## amorphous InGaZnO4, Zn atom (bonded to 4 O at 1.93 to 2.06 Å), defect-free, quenched sample 1
DFT-r2SCAN results
remark: such values missed their lab check; a learned potential made the glass
⁶⁷Zn quadrupole coupling constant (C_Q): -20.4 MHz
ηQ: 0.23

## amorphous indium gallium zinc oxide with an atomic ratio of In:Ga:Zn = 3:1:1, Zn atom (neighbours O at 1.89, 1.91 and 1.97 Å; nearest metal In at 2.92 Å; 2.59 Å from the defect) at an O vacancy (charge +2; the missing O was bonded to 1 In and 3 Zn; nearest metals Zn at 2.2 Å, Zn at 2.6 Å, In at 2.7 Å, Zn at 2.7 Å and Zn at 3.3 Å)
DFT-r2SCAN results
remark: such values missed their lab check; a learned potential made the glass
⁶⁷Zn quadrupole coupling constant (C_Q): 47.1 MHz
ηQ: 0.50

## amorphous In-Ga-Zn oxide (In:Ga:Zn = 1:3:2), Zn atom (bonded to 4 O at 1.92 to 2.20 Å), defect-free, quenched sample 1
LAK on r2SCAN geometries results
remark: such values missed their lab check; a learned potential made the glass
⁶⁷Zn quadrupole coupling constant (C_Q): 28.0 MHz

## amorphous indium gallium zinc oxide with an atomic ratio of In:Ga:Zn = 1:1:4, Zn atom (bonded to 4 O at 1.92 to 2.01 Å), defect-free, quenched sample 4
r2SCAN with semicore states results
remark: such values missed their lab check; a learned potential made the glass
⁶⁷Zn quadrupole coupling constant (C_Q): 11.4 MHz

## amorphous In-Ga-Zn oxide (In:Ga:Zn = 1:3:6), Zn atom (bonded to 4 O; 3.66 Å from the defect) at an O vacancy holding two H (charge +2; as one H on metal and a hydroxyl; the missing O was bonded to 1 In, 1 Ga and 2 Zn; nearest metals Ga at 1.9 Å, Zn at 2.0 Å, Zn at 2.2 Å, In at 3.1 Å and Ga at 3.5 Å)
HSE06 on r2SCAN geometries results
remark: such values missed their lab check; a learned potential made the glass
⁶⁷Zn quadrupole coupling constant (C_Q): 37.4 MHz

## amorphous Ga-Zn oxide (Ga:Zn = 1:5), Zn atom (bonded to 4 O at 1.91 to 2.02 Å) (the 2nd highest in coupling of 3 such), defect-free, quenched sample 1
LAK on r2SCAN geometries results
remark: such values missed their lab check; a learned potential made the glass
⁶⁷Zn quadrupole coupling constant (C_Q): 24.0 MHz

## amorphous In-Ga-Zn oxide (In:Ga:Zn = 1:1:2), Zn atom (bonded to 4 O; 3.22 Å from the defect) at an O vacancy holding one H (charge +1; as H on metal; the missing O was bonded to 2 In and 2 Zn; nearest metals In at 1.9 Å, Zn at 2.5 Å, In at 2.6 Å, Zn at 3.0 Å and Zn at 3.4 Å)
DFT-r2SCAN results
remark: such values missed their lab check; a learned potential made the glass
⁶⁷Zn quadrupole coupling constant (C_Q): 27.8 MHz
ηQ: 0.37

## amorphous indium-zinc oxide (1:2 In:Zn), Zn atom (bonded to 4 O; 3.44 Å from the defect) at an O vacancy (charge 0; the missing O was bonded to 2 In and 2 Zn; nearest metals In at 2.0 Å, Zn at 2.0 Å, Zn at 2.1 Å, In at 2.4 Å and Zn at 3.4 Å)
LAK on r2SCAN geometries results
remark: such values missed their lab check; a learned potential made the glass; it may ionize in a larger cell
⁶⁷Zn quadrupole coupling constant (C_Q): 17.1 MHz

## amorphous indium gallium zinc oxide with an atomic ratio of In:Ga:Zn = 4:2:3, Zn atom (bonded to 4 O; 2.73 Å from the defect) at an O vacancy holding two H (charge 0; as two H on metals; the missing O was bonded to 3 In; nearest metals In at 1.9 Å, In at 2.2 Å, In at 2.3 Å, Zn at 2.9 Å and Zn at 3.2 Å)
LAK on r2SCAN geometries results
remark: such values missed their lab check; a learned potential made the glass
⁶⁷Zn quadrupole coupling constant (C_Q): -15.4 MHz

## amorphous indium gallium zinc oxide with an atomic ratio of In:Ga:Zn = 2:1:2, Zn atom (bonded to 5 O; to 4 O without the defect; 2.70 Å from the defect) at interstitial H (charge -1; as a hydroxyl; nearest metals Ga at 2.3 Å, In at 2.4 Å, In at 2.6 Å, Zn at 2.7 Å and In at 2.9 Å)
HSE06 on r2SCAN geometries results
remark: such values missed their lab check; a learned potential made the glass; metals trap two of the electrons, and in HSE06 such forms are almost never as stable as charge +1; the sign means little, as η is near 1
⁶⁷Zn quadrupole coupling constant (C_Q): 16.8 MHz

## amorphous indium gallium zinc oxide with an atomic ratio of In:Ga:Zn = 3:1:2, Zn atom (bonded to 4 O; 3.82 Å from the defect) at an O vacancy (charge +2; the missing O was bonded to 1 In, 2 Ga and 1 Zn; nearest metals Zn at 2.0 Å, In at 2.1 Å, Ga at 2.2 Å, Ga at 2.3 Å and In at 3.7 Å)
HSE06 on r2SCAN geometries results
remark: such values missed their lab check; a learned potential made the glass; includes a lasting rearrangement of the glass
⁶⁷Zn quadrupole coupling constant (C_Q): 12.7 MHz

## amorphous indium-zinc oxide (1:1 In:Zn), Zn atom (bonded to 4 O; 3.55 Å from the defect) at interstitial H (charge -1; as a hydroxyl; nearest metals Zn at 2.4 Å, Zn at 2.5 Å, In at 2.5 Å, In at 2.6 Å and In at 2.7 Å)
HSE06 on r2SCAN geometries results
remark: such values missed their lab check; a learned potential made the glass; it may ionize in a larger cell; metals trap two of the electrons, and in HSE06 such forms are almost never as stable as charge +1; includes a lasting rearrangement of the glass
⁶⁷Zn quadrupole coupling constant (C_Q): 25.5 MHz

## amorphous gallium-zinc oxide (1:2 Ga:Zn), Zn atom (bonded to 3 O; to 4 O without the defect; 2.01 Å from the defect) at an O vacancy (charge 0; the missing O was bonded to 1 Ga and 2 Zn; nearest metals Ga at 1.5 Å, Zn at 1.6 Å, Zn at 2.0 Å, Ga at 3.1 Å and Zn at 3.6 Å)
DFT-r2SCAN results
remark: such values missed their lab check; a learned potential made the glass
⁶⁷Zn quadrupole coupling constant (C_Q): 28.4 MHz
ηQ: 0.45

## amorphous In-Zn oxide (In:Zn = 1:3), Zn atom (neighbours O at 1.97, 1.98 and 1.99 Å; H at 1.63 Å; nearest metal Zn at 2.87 Å; 1.63 Å from the defect) at interstitial H (charge -1; as H on metal; nearest metals Zn at 1.6 Å, Zn at 1.7 Å, Zn at 2.6 Å, Zn at 2.6 Å and Zn at 2.8 Å)
DFT-r2SCAN results
remark: such values missed their lab check; a learned potential made the glass; usually not the lowest form at this charge; includes a lasting rearrangement of the glass
⁶⁷Zn quadrupole coupling constant (C_Q): 15.9 MHz
ηQ: 0.39

## amorphous Ga-Zn oxide (Ga:Zn = 2:1), Zn atom (bonded to 4 O at 1.93 to 2.00 Å), defect-free, quenched sample 1
HSE06 on r2SCAN geometries results
remark: such values missed their lab check; a learned potential made the glass
⁶⁷Zn quadrupole coupling constant (C_Q): -10.2 MHz

## amorphous indium gallium zinc oxide with an atomic ratio of In:Ga:Zn = 4:1:1, Zn atom (bonded to 5 O at 1.94 to 2.28 Å), defect-free, quenched sample 1
DFT-r2SCAN results
remark: such values missed their lab check; a learned potential made the glass
⁶⁷Zn quadrupole coupling constant (C_Q): -32.5 MHz
ηQ: 0.45